Crystal & System & Method & Remark & Result \\
\hline
glassy Ga$_{2}$O$_{3}$ & Ga atom (neighbours O at 1.81, 1.86, 1.88 and 1.96 Å; nearest metal Ga at 3.17 Å; 2.65 Å from the defect) at interstitial H (charge +1; as a hydroxyl; nearest metals Ga at 2.3 Å, Ga at 2.6 Å, Ga at 2.7 Å, Ga at 2.8 Å and Ga at 2.9 Å) & r2SCAN & such values missed their lab check; a learned potential made the glass; includes a lasting rearrangement of the glass & gallium-71 quadrupolar coupling C_Q 24.3 MHz; electric-field-gradient (EFG) asymmetry η 0.83 \\
low-density amorphous InGaZnO$_{4}$ (5.53 g/cm³) & Ga atom (bonded to 4 O; 3.79 Å from the defect) at an O vacancy (charge 0; the missing O was bonded to 1 Ga and 3 Zn; nearest metals Zn at 1.7 Å, Ga at 1.8 Å, Zn at 2.2 Å, Zn at 3.3 Å and Zn at 3.5 Å) & r2SCAN & such values missed their lab check; a learned potential made the glass & gallium-71 quadrupolar coupling C_Q 12.1 MHz; electric-field-gradient (EFG) asymmetry η 0.72 \\
In-Ga-Zn oxide (amorphous, 4:1:1 metal atomic ratio) & Ga atom (bonded to 4 O; 2.67 Å from the defect) at interstitial H (charge -1; as a hydroxyl; nearest metals Zn at 2.2 Å, In at 2.4 Å, In at 2.6 Å, Ga at 2.7 Å and Zn at 3.2 Å) & LAK on r2SCAN geometries & such values missed their lab check; a learned potential made the glass; the structure isn't a minimum in HSE06; metals trap two of the electrons, and in HSE06 such forms are almost never as stable as charge +1; includes a lasting rearrangement of the glass & gallium-71 quadrupolar coupling C_Q -12.5 MHz \\